{"compound": "amorphous In-Ga-Zn oxide (In:Ga:Zn = 1:1:4)", "system": "Zn atom (bonded to 4 O; to 5 O without the defect; 2.67 Å from the defect) at interstitial H (charge -1; as a hydroxyl; nearest metals Zn at 2.5 Å, Zn at 2.7 Å, Zn at 2.8 Å, Zn at 2.8 Å and Ga at 3.0 Å)", "method": "r²SCAN", "remark": "such values missed their lab check; a learned potential made the glass; metals trap two of the electrons, and in HSE06 such forms are almost never as stable as charge +1", "nuclear quadrupole coupling constant C_Q of ⁶⁷Zn [MHz]": -26.0, "asymmetry parameter of the nuclear quadrupole interaction": 0.53}
{"compound": "NiAl(110) with a terrace Br coverage of 1.1 nm⁻²", "system": "etch step *Ni + *Br → NiBr(g) (the Ni is an adatom, and takes Br from the terrace), 0.92 nm² cell", "method": "rev-vdW-DF2//r2SCAN+rVV10", "remark": "not checked against measurements; another form of the site takes a further ligand with no barrier; its electronic state is in doubt; the open-shell product is less sure", "E_rxn to the isolated products [eV]": 3.26}
{"compound": "wurtzite GaN", "space_group": "P63mc", "system": "Mg on Ga's site next to interstitial Be, charge +1, atom: Be with 3 N at 1.66 to 1.71 Å, 1 Mg at 2.26 Å and 4 Ga at 2.26 to 2.60 Å, part of the defect", "method": "HSE06 ΔSCF on r2SCAN geometries", "remark": "such values missed their lab check, which had only other elements", "Be 1s BE shift referenced to the beryllium-on-gallium defect with charge -1 [eV]": 2.22}
{"compound": "reaction Ti(CH3)(Cp)* → Ti(Cp)* + CH3* on Si/Ti-terminated C54-TiSi2(131) (axes a < b < c)", "method": "harmonic transition-state theory on r2SCAN+rVV10//rev-vdW-DF2", "remark": "the same calculation in rev-vdW-DF2 missed its lab check on barriers", "log10 of the forward rate coefficient in s⁻¹ at 200 °C": 1.0, "log10 of the forward rate coefficient in s⁻¹ at 300 °C": 3.1, "log10 of the forward rate coefficient in s⁻¹ at 400 °C": 4.6, "log10 of the site-normalized backward rate constant in s⁻¹ at unit coverages, 300 °C": 8.1}
{"compound": "gaseous Al2(C6H14NO)2(Me)4 in the saturated vapor over solid Al2(C6H14NO)2(Me)4 (C6H14NO has SMILES CC(C)N([O-])C(C)C)", "system": "molecular crystal, space group P-1, 1 formula unit per primitive cell", "method": "r2SCAN+rVV10//rev-vdW-DF2", "remark": "the same calculation in rev-vdW-DF2 missed its lab check on differences between like compounds; melting and decomposition are ignored; a very soft mode may overstate the entropy and pressure", "vapour-phase mole fraction at the temperature where the vapour pressure reaches 1 Torr": 1}
{"compound": "dissociation of adsorbed HCOOH into adsorbed CHOH and O on Ru(0001) with 1.9 preadsorbed Cp ligands per nm²", "system": "1.59 nm² cell", "method": "RPBE//rev-vdW-DF2", "remark": "an adsorbed state may be short-lived", "transition-state energy relative to the separately adsorbed products [eV]": 1.11}
{"compound": "diamond cubic Si", "space_group": "Fd-3m", "system": "Ge on Si's site next to Se on Si's site, charge +1, spin 1/2, about C3v symmetry, nucleus: Ge with 3 Si at 2.37 to 2.38 Å and 1 Se at 2.66 Å, part of the defect and with the most spin", "method": "PBEsol on HSE06 geometries", "remark": "probably depends on the cell's size", "Voronoi atomic spin population ρ [electrons]": 0.108}
{"compound": "interstitial H in a non-crystalline In-Ga-Zn mixed oxide (In:Ga:Zn = 2:1:3 by moles of metal)", "system": "162-atom sample no. 1, Fermi level at the conduction band minimum, against ½H2", "method": "DD-PBE0", "remark": "a learned potential made the glass; not checked against measurements; includes a lasting rearrangement of the glass", "formation energy of a hydroxyl with two nearby trapped electrons at the most stable site in charge state -1 [eV]": 0.09}
{"compound": "glassy Si₄O₅N₂", "system": "reaction Si-N + HCl → Si-Cl + H-N of one molecule with one Si-N bond, at one 1.71 Å bond picked as typical, with the attacked Si bonded to 1 O and 3 N, and the leaving N to 3 Si at angles of 113° and 119° to the bond", "method": "PBE0-D3(BJ) on r2SCAN+rVV10 geometries", "remark": "barely checked against measurements; a learned potential made the glass; probably about 0.2 eV too low, to judge by coupled cluster on molecules; the highest of 2 saddles; the attacked bond doesn't fully break", "E(TS) − E(free molecule) − E(empty glass) [eV]": 1.37, "activation energy relative to the molecule's lowest-energy state next to the bond [eV]": 1.32}
{"compound": "HfSiO4", "space_group": "I41/amd", "system": "Bi on Hf's site, charge -1, atom: Si with 4 O at 1.61 to 1.63 Å, 3.0 Å from the defect", "method": "HSE06 ΔSCF on r2SCAN geometries", "remark": "such values missed their lab check; the frozen core may make Si's shifts 10 to 20% too large", "Si 2p core-electron binding energy shift (ΔCEBE) relative to the pristine lattice [eV]": -0.50}
{"compound": "oxygen interstitial near the heterointerface of an amorphous HfO₂ film on amorphous InGa₃Zn₂O₈", "system": "0.7 Å into the amorphous HfO2 from interface 1, bonded to 1 O at charge +2, bonded to 2 Hf + 2 Zn at charge -2", "method": "HSE06", "remark": "one site in one model; a metastable level; includes a wider rearrangement of the stack; not converged with the cell's size; this method missed its lab check; includes rebonding", "mass-weighted distortion ΔQ (0/-1) [amu^½ Å]": 6.2}
{"compound": "ZrSiO4", "space_group": "I41/amd", "system": "P on Si's site next to interstitial H, charge -1, spin 1/2, about C1 symmetry, nucleus: P with 1 H at 1.38 Å and 4 O at 1.58 to 1.71 Å, part of the defect, 3.83 Å from the atom with the most spin", "method": "DD-PBE0 on HSE06 geometries", "remark": "this charge is never the stable one", "Voronoi atomic spin population ρ [electrons]": 0.006}
{"compound": "tetragonal P42/nmc Hf₀.₅Zr₀.₅O₂ with Sc and P substituting 9.38% and 9.38% of the cations, respectively", "system": "stress-free, one quasi-random Hf13Zr13Sc3P3O64 cell", "method": "r2SCAN+rVV10", "remark": "the tetragonal cell is distorted, and is tetragonal only on average", "ECN(Sc)": 6.0, "average bond length lav of Sc [angstrom]": 2.127, "ECN(Hf)": 6.2, "average bond length lav of Hf [angstrom]": 2.116, "ECN(Zr)": 6.2, "average bond length lav of Zr [angstrom]": 2.123}
{"compound": "thermal ALD, film: RhAl, starting surface: RhAl(110), mixed Al/Rh termination, pulse sequence: Rh(CH₂CHCH₂)₃, Al(C₂H₅)₃", "system": "doses: 10 Pa for 2 s then 100 Pa for 10 s, with 5 s purges", "method": "a mean-field microkinetic model on r2SCAN+rVV10//rev-vdW-DF2 (worse than guessing on published processes)", "remark": "this model missed its lab check; the model has no sink for the precursor's carbon, so any that stays limits growth; no growth of RhAl; that may be false, as this functional puts deposition too far uphill", "net Al GPC at 100 °C [atoms/nm²]": 0.00, "net Rh GPC at 100 °C [atoms/nm²]": 0.00}
{"compound": "second intermediate in the aqueous cleavage of the Si-O bond of Si(C6H5)(OH)2-OSiH3 (a cluster model of a low-k film or a silane's monolayer) by H3PO4", "system": "3 further explicit waters, etchant at 1 mol/L, associative path; at this point: adduct", "method": "B3LYP-D4/C-PCM", "Si–O(leaving group) distance [angstrom]": 1.959}
{"compound": "zinc blende CdTe", "space_group": "F4̄3m", "system": "Ti dopant on a Cd site, net spin 1 μB at charge +1 and 2 μB at charge 0", "method": "HSE06", "remark": "such values missed their lab check", "reorganization energy in charge state +1, from the optimized geometry of charge state 0 [eV]": 0.26, "SHR in charge state +1, from the geometry of charge state 0": 18, "1D effective phonon energy ħΩ, charge +1, +1/0 CCD [meV]": 14, "reorganization energy in charge state 0, from the optimized geometry of charge state +1 [eV]": 0.26, "SHR in charge state 0, from the geometry of charge state +1": 18, "1D effective phonon energy ħΩ, charge 0, +1/0 CCD [meV]": 14}
{"compound": "4H-SiC", "space_group": "P63mc", "system": "As on Si's site next to Sc on Si's site, 4H polytype, charge 0, on the Si site with 4 C at 1.89 to 1.90 Å and the Si site with 4 C at 1.88 to 1.89 Å, atom: Sc with 4 C at 2.10 to 2.17 Å, part of the defect", "method": "r2SCAN ΔSCF", "remark": "such values missed their lab check, which had only other elements", "Sc 2p BE shift referenced to the scandium-on-silicon defect with charge -1 [eV]": 0.42, "initial-state contribution to the Sc 2p core-level shift relative to substitutional Sc on the Si site in charge state -1 [eV]": 0.41, "final-state contribution to the Sc 2p core-level shift relative to Sc on the Si site in charge state -1 [eV]": 0.01}
{"compound": "niobium nitride Nb₂N", "space_group": "P3̄1m", "system": "Mn diffusion via vacancies, on Nb's site, paired with a vacancy of Nb, rich limits set by the pure elements or spontaneous vacancies, ignoring other compounds", "method": "PBEsol on r2SCAN geometries", "remark": "the same calculation in r2SCAN missed its lab check; diffusion in real samples may be far faster", "Nb-rich activation energy for diffusion via equilibrium vacancies [eV]": 5.53, "N-rich activation energy for diffusion via equilibrium vacancies [eV]": 3.92}
{"compound": "clean GaAs(110) surface", "system": "reaction H2Se(g) → SeH* + H* (dissociative adsorption; SeH goes to the Ga atom and H to the As atom) at two bonded surface atoms (bare Ga and bare As), 1.35 nm² cell", "method": "r2SCAN+rVV10", "zero-point energy correction to the activation energy from the adsorbed state [eV]": -0.07, "ZPE correction to the transition state energy, referenced to the separated reactants [eV]": -0.02, "zero-point energy correction to the adsorption energy before reaction [eV]": 0.05, "ΔZPE of reaction (separated reactants → product) [eV]": 0.06}
{"compound": "wurtzite Zn0.67Mg0.33O with Al on 12.5% of the cation sites and compensating vacancies on 6.25% of the cation sites", "system": "stress-free, one quasi-random Zn23Mg16Al6O48 cell, uniform polarization reversal through the layered hexagonal structure", "method": "LDA", "spontaneous polarization Ps (half the switched charge along c) [μC cm⁻²]": 82.1}
{"compound": "glassy GeS₂", "system": "reaction S-S + HCl → S-Cl + H-S of one molecule with one S-S bond, at one 2.05 Å bond picked for a low transition state, with the attacked S bonded to 1 S and 1 Ge, and the leaving S to 1 S and 1 Ge at an angle of 100° to the bond", "method": "rev-vdW-DF2 on r2SCAN+rVV10 geometries", "remark": "the same calculation in r2SCAN+rVV10 missed its lab check on reaction energies; a learned potential made the glass; the attacked bond doesn't fully break", "ΔEr with respect to the isolated gas molecule and the empty glass host (exothermic if < 0) [eV]": 0.80}
{"compound": "zinc blende SiGe", "space_group": "F4̄3m", "system": "Zn dopant on a Si site, an ordered alloy, charge 0, spin 1, about C3v symmetry, nucleus: Zn with 4 Ge at 2.37 to 2.46 Å, part of the defect, 2.46 Å from the atom with the most spin", "method": "HSE06", "remark": "probably depends on the cell's size; rough, as it's sensitive to the k-mesh", "⁶⁷Zn electric quadrupole coupling e²qQ/h [MHz]": -21.3, "nuclear quadrupole coupling asymmetry η": 0.00}
{"compound": "β-Ga₂O₃", "system": "Sb dopant on a Ga site, on the Ga site with 6 O neighbours at a mean 2.00 Å, net spin 0 μB at charge +2 and 1 μB at charge +1", "method": "DD-r2SCAN", "remark": "one charge is never the lowest (negative U); from an extrapolated curve; such values missed their lab check", "reorganization energy in charge state +1, from the optimized geometry of charge state +2 [eV]": 1.20, "SHR in charge state +1, from the geometry of charge state +2": 25}
{"compound": "cubic BN (F-43m) with Ge on 3.12% of the B sites (2.7×10²¹ cm⁻³)", "system": "periodic array of neutral dopants, at the undoped r2SCAN lattice, no spin-orbit coupling", "method": "HSE06 on r2SCAN geometries", "remark": "this method missed its lab check", "calculated band-gap change ΔEg for jellium electron doping of the pure host to the same carrier concentration [eV]": -0.117, "electron optical mass in the jellium-doped pure host at equal carrier density [m_e]": 0.420, "unscreened plasma energy Ep of the undoped host with an equal conduction-electron density on a uniform positive background [eV]": 2.95}